We ran r²SCAN+D3(BJ) on orthorhombic Cl1 F3 Sn1 (space group Cmcm, no. 63) (at 3 GPa) (remark: doubtful) and found that its directionally averaged hole effective mass (harmonic mean) is 3.181 m_0.

We ran SevenNet-0 (machine-learned potential) on tetragonal ordered ZnS0.8Te0.2 (space group I-4, no. 82) (remark: without LO-TO splitting) and found that its highest phonon wavenumber at q = 0 (without LO–TO splitting) is 264 cm⁻¹.

When orthorhombic hafnium palladium phosphide (Hf2PdP) (space group Cmcm, no. 63) is calculated with LDA, the DOS within ~0.2 eV of E_F is 0.623 states/eV per atom.

We ran PET-OMAD-S (machine-learned potential) on orthorhombic As1 Cs2 P1 Si1 (space group Ima2, no. 46) (remark: without LO-TO splitting) and found that its highest phonon wavenumber at q = 0 (without LO–TO splitting) is 459 cm⁻¹.